Simulation summary

Within r²SCAN, hexagonal HgHfF6 (mercury hafnium fluoride) (P-6) is found to have a ρ_calc of 7.88 g/cm^3 and a cohesive energy of 4.63 eV atom⁻¹.
hexagonal Mn4Sb3Te (P-6m2) was studied in r²SCAN, where its ρ_calc equals 6.56 g/cm^3, its energy relative to competing phases equals 43 meV/atom, its cohesive energy equals 3.13 eV atom⁻¹ and its density of states at the Fermi level equals 0.37 per eV per atom.
tetragonal K2O (potassium oxide) (I4_1/amd) was studied in r²SCAN, where its ρ_calc equals 1.78 g/cm^3, its energy relative to competing phases equals 89 meV/atom and its cohesive energy equals 2.59 eV atom⁻¹. In the lab, K2O (Fm-3m) shows a cohesive energy of 2.72 eV per atom (heats of formation). In the lab, K2O (cubic, Fm-3m) shows a density of 2.32 g/cm³ (293 K, listed as specific gravity).
YCo3Ni2 (P6/mmm) was studied in GGA-PBEsol, where its ρ_calc equals 8.10 g/cm^3 and its density of states at the Fermi level equals 1.31 per eV per atom.
Within r²SCAN+U, tetragonal Sr2MnTcO6 (strontium manganese technetium oxide) (I4/m) is found to have a ρ_calc of 5.82 g/cm^3 and a density of states at the Fermi level of 0.369 per eV per atom.
Within r²SCAN+U, KSc2F7 (C2) (no spin) is found to have a ρ_calc of 2.50 g/cm^3.
Within r²SCAN+U, Ca2CoWO6 (P21/c) is found to have a ρ_calc of 5.97 g/cm^3 and an energy relative to competing phases of -15 meV/atom.
tetragonal NiAs2O4 (P4_2/mbc) was studied in r²SCAN, where its ρ_calc equals 4.74 g/cm^3, its energy relative to competing phases equals -35 meV/atom and its cohesive energy equals 4.38 eV atom⁻¹.
tetragonal ordered Mg0.25Cd0.5Zn0.25S (I-4) was studied in r²SCAN, where its ρ_calc equals 3.98 g/cm^3 and its cohesive energy equals 3.20 eV atom⁻¹.
Within r²SCAN, O3-KCrS2 is found to have a ρ_calc of 3.16 g/cm^3, an energy relative to competing phases of -59 meV/atom and a cohesive energy of 3.82 eV atom⁻¹.
Within r²SCAN+rVV10, hexagonal ThCoGaH2 (thorium cobalt gallium hydride) (P-6m2) is found to have a ρ_calc of 9.31 g/cm^3, an energy relative to competing phases of 115 meV/atom, a cohesive energy of 4.22 eV atom⁻¹ and a density of states at the Fermi level of 0.54 per eV per atom.
orthorhombic Ba-Mg-Ga compound BaMgGa (Pnma) was studied in GGA-PBE, where its ρ_calc equals 4.24 g/cm^3, its energy relative to competing phases equals 2 meV/atom, its cohesive energy equals 2.29 eV atom⁻¹ and its density of states at the Fermi level equals 1.11 per eV per atom.